BaMnO2 (space group Ima2) | r2SCAN | formation energy -2.3 eV per atom
La6NiI10 (lanthanum nickel iodide) (space group P-1, triclinic) | r2SCAN+rVV10 | formation energy -1.5 eV per atom
Mg2Cu4ZnPb (space group P63/mmc) | r2SCAN | formation energy 0.0 eV per atom
γ-Fe2WO6 | r2SCAN | formation energy -1.9 eV per atom
Sr2OI2 (space group Ibam) | r2SCAN | formation energy -2.4 eV per atom
LiAlSeBr2 (space group C222, orthorhombic) | r2SCAN | formation energy -1.4 eV per atom
K3SbO4 (space group P2/c, monoclinic) | r2SCAN | formation energy -1.7 eV per atom
intermetallic HfPt5Zn2 (space group I4/mmm, tetragonal) | r2SCAN | formation energy -0.9 eV per atom
LiCoBO3 (space group P-1, triclinic) | r2SCAN | formation energy -2.1 eV per atom
SbBr3 (space group P212121) | r2SCAN+rVV10 | formation energy -0.7 eV per atom [experiment: formation enthalpy -260 kJ/mol (298 K)]
ZrBeSi (space group Pnma) | r2SCAN | formation energy -0.7 eV per atom
Rb2PoI6 (space group I4/m, tetragonal) | r2SCAN+rVV10 | formation energy -0.9 eV per atom
KNb2(CN)6 (space group Amm2, orthorhombic) | r2SCAN | formation energy 0.1 eV per atom
FeOsCl8 (iron osmium chloride) (space group Immm, orthorhombic) | HSE06 | formation energy -0.7 eV per atom
CsWF6 (cesium tungsten fluoride) (space group P-1, triclinic) | r2SCAN+U | formation energy -3.0 eV per atom [experiment: CsWF6 (phase not stated): formation enthalpy -2253 kJ/mol (single crystal)]
YRu2Ge2 (yttrium ruthenium germanide) (space group I4/mmm, tetragonal) | r2SCAN | formation energy -0.7 eV per atom